With EAM (force field), we obtain for Ag7 Au3 (C2/m) a bulk modulus B of 117 GPa.
With DFT-PBEsol, we obtain for C<sub>4</sub>H<sub>7</sub>BrClNS<sub>2</sub> (Cc) a computed band gap E<sub>g</sub> of 2.30 eV.
Calculations on C18H8N4Te2 (C2/m) (+1% biaxial strain in the (001) plane) with DFT-r2SCAN yield a DOS near E<sub>F</sub> (about ±0.4 eV) of 0.127 states/eV per atom.
With PBEsol+SOC, we obtain for O6 S2 Te1 Y6 (P-31m) a CBM effective mass of 0.53 m_0.
Calculations on Li8 O8 Pb1 Sn1 (Amm2) with rMGGAC yield a computed band gap E<sub>g</sub> of 2.79 eV.
With DFT-r2SCAN, we obtain for ordered Mg<sub>0.2</sub>Zn<sub>0.8</sub>Se<sub>0.8</sub>Te<sub>0.2</sub> (R3m) a ΔH<sub>f</sub> of -0.85 eV/atom.
Calculations on Cr3 Mo4 Nb2 (P-3m1) with DFT-PBEsol yield a computed band gap E<sub>g</sub> of 0.00 eV.
Calculations on In7Te (Fm-3m) (+1.6% uniaxial strain along [111]) with DFT (LDA) (remark: doubtful: the k-mesh, or the interpolation on it, may be too coarse) yield a DOS near E<sub>F</sub> (about ±0.2 eV) of 0.384 states/eV per atom.
Calculations on Cu4 In3 Ni4 Pd1 (P3m1) (under 9 GPa pressure) with DFT-HSE06 yield a computed band gap E<sub>g</sub> of 0.00 eV.
With DFT-r2SCAN, we obtain for Al1 Pd2 Sb1 Ti2 (Ama2) (under 2.5 GPa pressure) an atomic volume of 18.4 A^3/atom.
Calculations on P4 Ta1 Ti3 (C2) (under 12 GPa pressure) with DFT-r2SCAN yield a maximum distance from P to its first-shell neighbors of 2.500 Å and a volumetric strain of -6.430 %.
With DFT-r2SCAN, we obtain for Pb5ZnSe3Te3 (P3m1) a CBM effective mass of 0.20 m_0.
With DFT-PBEsol, we obtain for Cd1 Pb1 Te2 (P4/mmm) an atomic volume of 30.2 A^3/atom.
Calculations on S10 Sn1 Ti4 (C2/m) with HSE06+D3 yield a computed E<sub>g</sub>^dir of 1.003 eV.
Calculations on Ba3AsClBr2 (P4/mmm) with DFT-PBEsol yield an elastic stiffness c13 of 7.63 GPa, an elastic stiffness c33 of 70.61 GPa, an elastic stiffness c44 of 9.58 GPa, a ν<sub>H</sub> of 0.268, a longitudinal sound velocity v<sub>l</sub> (polycrystalline) of 3.484 km/s and a transverse elastic wave velocity in the polycrystal of 1.963 km/s.
With DFT-r2SCAN, we obtain for C4 Hf4 Nb1 (I4/m) (-1% biaxial strain parallel to (001)) an atomic volume of 13.3 A^3/atom.